Calculated properties

Compound & System & Functional & Remark & Result \\
\hline
amorphous HfO2 bearing 6.7 OH groups per square nanometer & S atom (bonded to H and C, and to Hf of the surface) of intact adsorbed PhSH, at a coverage of 0.84/nm² & PBEsol ΔSCF on r2SCAN+rVV10 geometries & not checked against measurements; one small patch, and a learned potential made the glass & core-level S 2p3/2 binding-energy shift (relative to S bonded to H and C in gaseous PhSH) -0.79 eV \\
bare Ir(111) & S atom (bonded to H and C, and to Ir of the surface) of intact adsorbed BuSH, coverage 0.98 per nm² & r2SCAN ΔSCF on r2SCAN+rVV10 geometries & not checked against measurements & core-level S 2p3/2 binding-energy shift (relative to S bonded to H and C in gaseous BuSH, after adding the adsorbate-free surface's work function) 0.11 eV; initial-state part of the S 2p3/2 shift (relative to S bonded to H and C in gaseous BuSH, after adding the adsorbate-free surface's work function) 3.08 eV; final-state (screening) part of the S 2p3/2 shift (relative to S bonded to H and C in gaseous BuSH, after adding the adsorbate-free surface's work function) -2.97 eV \\
clean Mo(110) & S atom (in C2H5S; bonded to C, and to 3 Mo of the surface) of the adsorbed product of the step EtSH → SEt* + H* (EtSH dissociates at a bond to H), at a coverage of 0.89/nm² & r2SCAN ΔSCF on r2SCAN+rVV10 geometries & not checked against measurements; the product may have lower forms & core-level S 2p3/2 binding-energy shift (relative to S bonded to H and C in gaseous EtSH, after adding the adsorbate-free surface's work function) -1.78 eV; initial-state part of the S 2p3/2 shift (relative to S bonded to H and C in gaseous EtSH, after adding the adsorbate-free surface's work function) 1.90 eV; final-state (screening) part of the S 2p3/2 shift (relative to S bonded to H and C in gaseous EtSH, after adding the adsorbate-free surface's work function) -3.68 eV \\
clean Cu(111) & S atom (bonded to H and C, and to Cu of the surface) of intact adsorbed EtSH, at a coverage of 1.14/nm² & r2SCAN ΔSCF on r2SCAN+rVV10 geometries & not checked against measurements & core-level S 2p3/2 binding-energy shift (relative to S bonded to H and C in gaseous EtSH, after adding the adsorbate-free surface's work function) -0.71 eV; initial-state part of the S 2p3/2 shift (relative to S bonded to H and C in gaseous EtSH, after adding the adsorbate-free surface's work function) 2.22 eV; final-state (screening) part of the S 2p3/2 shift (relative to S bonded to H and C in gaseous EtSH, after adding the adsorbate-free surface's work function) -2.93 eV \\